Simulation summary

According to r²SCAN, MoFe$_3$Al$_6$Si$_2$ [P4/mmm] has a density of 5.12 g/cm³, an energy above competing phases of 40 meV/atom, a cohesive energy of 4.48 eV/atom and a states at Fermi level of 0.17 per eV per atom.
At the r2SCAN+U level, Ru$_2$VO$_6$ [P2$_1$/c] shows a density of 6.29 g/cm³, an energy above competing phases of 3 meV/atom and a states at Fermi level of 0.24 per eV per atom.
At the r²SCAN level, Mn$_3$Zn$_2$Ge$_5$ [Cmmm] shows a density of 6.30 g/cm³, an energy above competing phases of 44 meV/atom, a cohesive energy of 3.26 eV/atom and a states at Fermi level of 0.25 per eV per atom.
According to r2SCAN+rVV10, Ta$_2$SiO$_7$ [P2$_1$] has a density of 6.79 g/cm³, an energy above competing phases of 74 meV/atom and a cohesive energy of 7.18 eV/atom.
According to r2SCAN+U, SrMnO$_2$ [Pnma] has a density of 5.24 g/cm³.
At the r²SCAN level, CuAlNF [I-42d] shows a density of 3.88 g/cm³, an energy above competing phases of 719 meV/atom and a cohesive energy of 4.40 eV/atom.
At the r²SCAN level, Mg$_2$MnAl$_3$ [Ama2] shows a density of 2.96 g/cm³, an energy above competing phases of 14 meV/atom, a cohesive energy of 3.04 eV/atom and a states at Fermi level of 0.35 per eV per atom.
According to r2SCAN+rVV10, PtN$_2$O$_7$ [P$\bar{1}$] has a density of 4.50 g/cm³, an energy above competing phases of 27 meV/atom and a cohesive energy of 3.89 eV/atom.
At the r²SCAN level, Al$_2$MoO$_6$ [I4$_1$/amd] shows a density of 4.16 g/cm³, an energy above competing phases of 112 meV/atom and a cohesive energy of 5.98 eV/atom.
At the r2SCAN+rVV10 level, FeIn$_2$SiSe$_6$ [C2] shows a density of 4.94 g/cm³, an energy above competing phases of 26 meV/atom and a cohesive energy of 3.67 eV/atom.
According to r²SCAN, CuGaMoO$_5$ [Pc] has a density of 4.74 g/cm³ and a cohesive energy of 5.03 eV/atom.
At the r2SCAN+U level, Sr$_5$Ti$_5$O$_{13}$ [P$\bar{1}$] shows a density of 4.85 g/cm³ and an energy above competing phases of 62 meV/atom.
According to r2SCAN+rVV10, Y$_4$C$_6$N$_2$(N$_2$)$_3$(CN$_2$)$_6$ [P1] has a density of 2.70 g/cm³, an energy above competing phases of 91 meV/atom, a cohesive energy of 6.23 eV/atom and a states at Fermi level of 0.06 per eV per atom.
At the r²SCAN level, ordered KSrZr$_{0.375}$Ti$_{0.625}$RuO$_6$ [R3m] shows a density of 5.24 g/cm³, an energy above competing phases of 7 meV/atom and a cohesive energy of 5.57 eV/atom.
According to r²SCAN, LaMo3N5 [Pbcm] (no spin) has a density of 7.48 g/cm³, a cohesive energy of 5.90 eV/atom and a states at Fermi level of 0.15 per eV per atom.
According to r²SCAN, Fe$_5$Pd [P4/mmm] has a density of 8.56 g/cm³, an energy above competing phases of 6 meV/atom, a cohesive energy of 4.61 eV/atom and a states at Fermi level of 0.63 per eV per atom.
At the r²SCAN level, spinel CuV$_2$S$_4$ shows a density of 4.07 g/cm³, an energy above competing phases of 20 meV/atom, a cohesive energy of 4.58 eV/atom and a states at Fermi level of 0.53 per eV per atom. In experiments on it, the density is 4.12 g/cm³ (spinel, X-ray density).
According to r²SCAN, Ta$_4$WFe [P$\bar{3}$m1] has a density of 16.14 g/cm³, a cohesive energy of 7.32 eV/atom and a states at Fermi level of 0.901 per eV per atom.
At the r2SCAN+rVV10 level, Bi2GaSnTe6 [R-3m] shows a density of 7.32 g/cm³, an energy above competing phases of 112 meV/atom, a cohesive energy of 2.84 eV/atom and a states at Fermi level of 0.59 per eV per atom.
According to r²SCAN, AgTeOF$_5$ [C2/c] has a density of 4.70 g/cm³ and a cohesive energy of 3.29 eV/atom.
At the r²SCAN level, Li$_8$Zn$_2$Ni$_6$O$_{15}$ [I4/mmm] shows a density of 5.04 g/cm³, an energy above competing phases of 55 meV/atom, a cohesive energy of 4.33 eV/atom and a states at Fermi level of 0.16 per eV per atom.
At the optB86b-vdW level, C$_2$F$_4$ (perfluoroethylene) [P2$_1$/c] shows a density of 2.19 g/cm³ and an energy above competing phases of 392 meV/atom.
According to r²SCAN, Sr$_3$PtTe$_4$ [C2/m] has a density of 5.82 g/cm³, an energy above competing phases of 35 meV/atom, a cohesive energy of 4.11 eV/atom and a states at Fermi level of 0.14 per eV per atom.
At the r2SCAN+rVV10 level, Sc$_3$RhO$_6$ [R$\bar{3}$] shows a density of 4.81 g/cm³, an energy above competing phases of 11 meV/atom and a cohesive energy of 6.70 eV/atom.